Simulation summary

Task: estimate the optPBE-vdW result for monoclinic InAl₃P₂SbAs (space group Cm) (-2% biaxial strain in the (100) plane) (remark: doubtful).
Answer: CBM effective mass 0.32 m₀

Q: What does HSE06+D3(BJ) give for monoclinic antimony pentachloride (SbCl₅) (space group P2₁/c) (at 3 GPa) (remark: doubtful)?
A: The CBM effective mass is 2.19 m₀.

Task: estimate the AK13 result for triclinic C₆H₆AlIO₂ (space group P1̄) (remark: doubtful).
Answer: CBM effective mass 6.30 m₀

Q: What does vdW-DF-C09 give for Rh2BiAsS2 (space group P21)?
A: The CBM effective mass is 0.59 m₀.

Task: estimate the TASK result for trigonal NaLiZnO₂ (space group P3m1) (-1.2% uniaxial strain along [0001]).
Answer: CBM effective mass 0.38 m₀

Q: What does PBEsol give for triclinic Y₃CuO₆ (space group P1̄)?
A: The CBM effective mass is 2.14 m₀.

Q: What does PBEsol give for monoclinic RbKCu₄Cl₄I₂ (space group Pm)?
A: The CBM effective mass is 0.37 m₀.

Task: estimate the AM05 result for KF (space group Fm-3m).
Answer: CBM effective mass 0.55 m₀

Task: estimate the mBJ result for tetragonal gallium(III) sulfide (Ga₂S₃) (space group I4₁md) (+2% uniaxial strain along [001], other dimensions held).
Answer: CBM effective mass 0.39 m₀

Q: What does PBEsol give for monoclinic BaNa₂GeSSe₃ (space group Cm) (+2% biaxial strain in the (001) plane, other dimensions held)?
A: The CBM effective mass is 0.47 m₀.

Q: What does vdW-DF-cx give for HgZn4S2Se3 (space group R3m)?
A: The CBM effective mass is 0.09 m₀.

Q: What does optB88-vdW give for triclinic CH₈N₄O₄S (space group P1̄) (at 2 GPa)?
A: The CBM effective mass is 4.24 m₀.

Task: estimate the r2SCAN result for Mg10N4SeS3 (space group P1).
Answer: CBM effective mass 0.25 m₀

Q: What does LAK give for Mg2Ti2Ir2InAl (space group P-4m2) (-0.5% biaxial strain in the (001) plane) (remark: doubtful)?
A: The CBM effective mass is 8.79 m₀.

Q: What does HSE06 give for K2MgBr2Cl2 (space group I4/mmm)?
A: The CBM effective mass is 0.37 m₀.

Q: What does HSE06 give for orthorhombic Pb₃CdSSe₃ (space group Imm2) (-1% uniaxial strain along [100])?
A: The CBM effective mass is 0.18 m₀.

Q: What does r2SCAN give for monoclinic NaZrPO₅ (space group C2/c) (+3.6% biaxial strain in the (001) plane, other dimensions held) (remark: doubtful)?
A: The CBM effective mass is 1.64 m₀.

Task: estimate the PBEsol result for tetragonal Ag₂AlGaSe₄ (space group I4̄).
Answer: CBM effective mass 0.08 m₀

Task: estimate the N12 result for orthorhombic CsAuTe (space group Cmcm) (remark: doubtful).
Answer: CBM effective mass 0.49 m₀

Task: estimate the LDA result for MgCdS2 (space group P3m1).
Answer: CBM effective mass 0.18 m₀

Task: estimate the HSE06+D3 result for triclinic C₈H₇BrS₂ (space group P1̄).
Answer: CBM effective mass 2.80 m₀

Task: estimate the PBEsol result for MgZnIn4O8 (space group Amm2).
Answer: CBM effective mass 0.16 m₀

Task: estimate the GFN1-xTB (tight binding) result for orthorhombic TiSSe (space group I2₁2₁2₁) (remark: doubtful: it relaxed to a cell whose proportions differ from the given one's by over 8%).
Answer: CBM effective mass 2.89 m₀

Task: estimate the LDA result for BaZrTi2O7 (space group C2).
Answer: CBM effective mass 2.08 m₀